## NiCuRh$_4$W$_2$ (space group P4/nmm)
r2SCAN results
volume per atom: 13.6 Å³ per atom

## Al$_3$GaP$_2$Sb$_2$ (space group Amm2), -1% uniaxial strain along [001]
r2SCAN+D3(BJ) results
hole eff. mass (directional harmonic avg.): 0.240 m₀
strain energy: 0.578 meV atom⁻¹
σ (uniaxial, tension positive): -0.757 GPa

## TiVRh (space group P2/c), at 20 GPa
HSE06 results
computed bandgap: 0.00 eV

## Al$_3$Cd$_2$ZnV (space group C2/m)
PBEsol results
formation energy: 0.00 eV per atom